Computed values

| Formula | Symmetry | Case | Functional | Remark | Result |
|---|---|---|---|---|---|
| RbNi₂F₆ | #227 | - | r²SCAN+U | - | EFG tensor eigenvalue Vzz for Rb 0.00 ×10²¹ V/m²; EFG tensor eigenvalue Vzz for Ni -0.42 ×10²¹ V/m²; nickel electric field gradient (EFG) asymmetry parameter 0.00; magnitude of CQ(Ni) 1.63 MHz; highest-frequency Ni NQR line 0.817 MHz |
| AuTaS₃ | #62 | Mössbauer hyperfine parameters of 197Au | r2SCAN | - | quadrupole splitting (QS) at the Au site -1.70 mm/s; EFG tensor eigenvalue Vzz for Au -15.7 ×10²¹ V/m²; gold electric field gradient (EFG) asymmetry parameter 0.37 |
| SrSi₆N₈ | #44 | - | r2SCAN | - | refractive index for light polarized along the a axis 2.052; n (E ∥ b) 2.070; refractive index for polarisation parallel to the c-axis 2.106 |
| Cr₂NiPd₈ | #12 | - | r2SCAN | - | mean Cr Bader volume 10.7 Å³; mean Ni Bader volume 11.4 Å³; mean Pd Bader volume 15.8 Å³ |
| CrCo₂ | #63 | - | r²SCAN with spin–orbit coupling | - | magnetocrystalline anisotropy K 0.69 MJ/m³; magneto-crystalline anisotropy energy E_MCA 0.048 meV per magnetic atom |
| HfIrIn | P-62m | - | r2SCAN | - | EFG tensor eigenvalue Vzz for Hf 10.3 ×10²¹ V/m²; magnitude of CQ(Hf) 835 MHz; highest-frequency Hf NQR line 164 MHz |
| amorphous silicon lanthanum aluminum oxynitride (La/(Si+La+Al) = 0.28, Al/(Si+La+Al) = 0.08, N/(N+O) = 0.31) | - | - | r²SCAN+U with HSE06's shift | a learned potential made the glass | calculated Tauc gap 4.712 eV; refractive index (633 nm) 1.855 |
| IrZnB | #11 | - | r2SCAN | - | boron electric field gradient (EFG) asymmetry parameter 0.00 |
| K₃LiMn₂Br₉ | #164 | - | r2SCAN | - | spin wave stiffness parameter Dsw 180 meV Å²; exchange stiffness constant Aex 1.5 pJ/m |
| KAgIBr₆ | #1 | - | r²SCAN+rVV10 shifted to the HSE06 gap | - | α_direct at λ = 589 nm 6.2 per μm |
| AmAu₄ | #139 | - | r2SCAN | - | EFG tensor eigenvalue Vzz for Au -16.1 ×10²¹ V/m²; gold electric field gradient (EFG) asymmetry parameter 0.51; magnitude of CQ(Au) 213 MHz; highest-frequency Au NQR line 111 MHz |
| La₂Ru₃IrGe₄ | #115 | - | r2SCAN | - | magnitude of CQ(Ir) 116 MHz; highest-frequency Ir NQR line 58.2 MHz |